Computed values

crystal; symmetry; case; functional; remark; result
Mn1 Si2; I4/mmm; (001)-oriented surface, 7.3 Å thick film; HISS; -; "density of states within about 0.2 eV of the Fermi level 0.239 states/eV per atom; spin polarisation near the Fermi level -36.31 %; largest spin moment on one atom 2.998 μB"
Mg2Pt; I4/mcm; -; LDA; doubtful; density of states within about 0.2 eV of the Fermi level 0.201 states/eV per atom